DFT results

## Nb5B6(131) slab (Cmmm, no. 65)
r²SCAN results
surface energy: 2.90 J m-2

## Tm2In3 (P4/m, no. 83)
r²SCAN results
volume: 24.9 Å³/atom

## A15 V3As (Pm-3n, no. 223)
r²SCAN results
compression modulus: 208 GPa

## MgMn6P4 (P-6m2, no. 187)
r²SCAN results
calculated VBM–CBM gap: 0.00 eV

## alpha-manganese molybdate
r²SCANh results
net spin moment: 0.00 μ_B/atom

## TiOsGe (Ima2, no. 46)
r²SCAN results
calculated VBM–CBM gap: 0.00 eV

## ZrTiCr4 (P-3m1, no. 164)
PBEsol results
volume: 13.8 Å³/atom

## Eu2IrGa3 (P6_3/mmc, no. 194)
r²SCAN results
remark: the magnetic order is undecided
max. atomic moment: 6.78 μ_B
spontaneous magnetization: 0.00 T
magnitude of the spin polarization at the Fermi level: 0.00 %
energetic preference for ferromagnetism over the lowest-lying alternative ordering: -2 meV per magnetic atom

## A15 Cr3Ge
PBEsol results
volume: 11.6 Å³/atom

## Mg6GeO8 (Fm-3m, no. 225)
HSE06 results
formation energy per atom: -2.61 eV atom⁻¹

## TiRu3Be8 (P3m1, no. 156), compare: mixture
LDA results
V0 (LDA): 9.28 Å³/atom
formation energy in the local density approximation: -0.426 eV atom⁻¹

## Mn2Al (I4/mmm), no spin
r²SCAN results
formation energy per atom: 0.02 eV atom⁻¹

## Sc2TiN3 (I4/mmm), (110) surface
r²SCAN results
workfunction: 2.41 eV

## HgCd2Te3 (Cc)
r²SCAN+rVV10 results
volume: 34.6 Å³/atom

## Mn6Co5Ga (Cmmm), transition: Curie
r²SCAN linear response results
θCW (linear response): 859 K

## thallium bismuth selenide (TlBiSe2) (R-3m, no. 166)
AFQMC on cohesion (against r²SCAN+rVV10) results
change in cohesive energy on going from DFT to auxiliary-field QMC: -0.03 eV atom⁻¹

## KAlTe2 (I4/mcm, no. 140)
HSE06 results
calculated minimum direct energy gap: 2.57 eV

## MgAl2Te4 (I-4, no. 82)
diffusion Monte Carlo on cohesion (with LDA's fixed nodes) results
DMC cohesive energy: 3.38 eV atom⁻¹

## RbYMnWO6 (P21)
r²SCAN+U results
net spin moment: 0.00 μ_B/atom

## chalcopyrite cadmium silicon arsenide(103) slab (I-42d, no. 122)
r²SCAN+rVV10 results
surface energy: 0.89 J m-2

## FeNiPt2 (P4/mmm, no. 123)
r²SCAN results
volume: 13.5 Å³/atom

## Ca5P8 (C2/m, no. 12)
the RPA on formation and cohesion (on r²SCAN's orbitals) results
formation energy in the random phase approximation: -1.02 eV atom⁻¹
E_coh (RPA): 3.68 eV atom⁻¹

## KLiZrSe3 (Cmcm, no. 63)
HSE06 results
calculated VBM–CBM gap: 1.66 eV

## ThTe5 (Cmcm, no. 63)
rev-vdW-DF2 results
crystallographic density Dx: 6.36 g cm⁻³
signed distance to the hull of all other phases (positive above): 72 meV/atom
density of states at the Fermi level: 0.04 per eV per atom

## zinc-blende GeSi (F-43m)
derived from r²SCAN and from the RPA on formation and cohesion (on r²SCAN's orbitals) results
formation energy difference (RPA − DFT): -0.013 eV atom⁻¹

## CeN (Fm-3m), (100) surface
r²SCAN results
workfunction: 1.48 eV

## beta-Ti3Au (Pm-3n), (111) surface
PBEsol results
workfunction: 3.67 eV

## LaNiGe3 (Cmmm, no. 65)
r²SCAN results
volume: 19.4 Å³/atom

## Lu3AlO6 (R-3, no. 148)
r²SCAN results
net spin moment: 0.00 μ_B/atom

## Al2TeS2 (I4_1md, no. 109)
HSE06 results
calculated VBM–CBM gap: 3.53 eV

## lithium chloride (LiCl) (P6_3mc, no. 186), (20-21) surface
r²SCAN results
surface energy: 0.35 J m-2

## Pd2InO4(112) slab (I4_1/a, no. 88)
r²SCAN+rVV10 results
surface energy: 1.93 J m-2